formula, symmetry, case, functional, remark, result
polar orthorhombic (Pca21) HfO2 with S on 3.12% of the anion sites, -, "stress-free, Hf32O62S2 cell, lowest unconstrained path found for polarization reversal in 32 formula units", r2SCAN+rVV10, not checked against measurements; the saddle is unconfirmed, "transition-state energy for polarization switching, relative to the initial polar state 40.5 meV per formula unit"
"amorphous mixed oxide of indium, gallium and zinc in the atomic proportions 2:1:3", -, "O atom (bonded to 2 Ga and 1 Zn; 3.76 Å from the defect) at an O vacancy (charge 0; the missing O was bonded to 2 In and 2 Zn; nearest metals In at 1.6 Å, Zn at 1.8 Å, In at 2.3 Å, Zn at 2.5 Å and Zn at 3.4 Å)", r²SCAN, such values missed their lab check; a learned potential made the glass, ¹⁷O quadrupole coupling constant (C_Q) -3.94 MHz; electric field gradient asymmetry parameter 0.56
"amorphous mixed oxide of indium, gallium and zinc in the atomic proportions 1:4:1", -, "O atom (bonded to 3 In and 1 Ga; 3.71 Å from the defect) at an O vacancy holding one H (charge +1; as H on metal; the missing O was bonded to 1 In, 2 Ga and 1 Zn; nearest metals Ga at 1.8 Å, In at 2.3 Å, Ga at 2.8 Å, Zn at 2.9 Å and Zn at 3.2 Å)", HSE06 on r2SCAN geometries, such values missed their lab check; a learned potential made the glass, ¹⁷O quadrupole coupling constant (C_Q) 3.33 MHz
TiSi2, Fddd, "Ir migration by the vacancy mechanism, on Ti's site, paired with a vacancy of Ti, axes a < b < c", PBEsol on r2SCAN geometries, not checked against measurements, solute–vacancy binding enthalpy at 0 K (positive when the pair is bound) 0.46 eV
"bare WC(0001), ending in W", -, "ordered monolayer of the phosphonic acid C12H27O3P (R-PO(OH)2 → RPO3H* + ½ H2, R = dodecyl), grafting density 4.55 molecules/nm², 1 per simulation cell", rev-vdW-DF2, not checked against measurements, monolayer formation energy per molecule from the uncoated substrate and the vapor (negative values favorable) -3.86 eV; area-normalised energy of reaction between the uncoated substrate and the vapour (negative when exothermic) -17.6 eV/nm²; work function of the surface without the monolayer 5.15 eV
"cubic rocksalt (B1) AlN with magnesium and zirconium substituting 12.5% and 12.5% of the cations, respectively", -, "fully relaxed, single Al36Mg6Zr6N48 SQS", r²SCAN, the same calculation in r2SCAN+rVV10 missed its lab check, energy relative to the wurtzite phase 200.0 meV per formula unit
N diffusion in Ru toward the stepped (10-15) surface, -, "least tightly bound of 10 adsorbed N per cell (9.9 per nm²), returning to its most stable surface site from its most stable site up to 2.15 Å below, with the others kept on the surface", BEEF-vdW + harmonic transition-state theory on rescaled rev-vdW-DF2 geometries and vibrations, "not checked against measurements; rough, as the saddle is mainly a motion of other atoms; the saddle leads to a state with another adatom moved", log10 k (k in s⁻¹) at 200 °C -1.6; log10 k (k in s⁻¹) at 300 °C 1.0; log10 k (k in s⁻¹) at 400 °C 2.8
bare monoclinic HfO2(-111), -, "reaction CCTBA → CO* + C11H10Co2O5* (dissociative adsorption), 1.31 nm² cell", RPBE//r2SCAN+rVV10, r2SCAN+rVV10 missed its lab check on barriers; a higher saddle may lie on the way; a lower path may exist, energy of the transition state above the separated reactants 3.97 eV; energy barrier of the reverse step 1.28 eV